ωB97X gives Mg4Zn4Se7Te (space group P3m1) a calculated smallest direct gap of 5.977 eV.
r²SCAN+D3(BJ) gives TiCu2Cl6 (space group R3) a calculated smallest direct gap of 1.078 eV.
hybrid DFT (HSE06) gives ordered Ga0.8Al0.2P (space group I-4m2) a calculated smallest direct gap of 2.276 eV and a median optical excitation energy of 5.415 eV.
TASK predicts that C2H4N2O2 (space group P2_1/c) has a calculated smallest direct gap of 4.699 eV.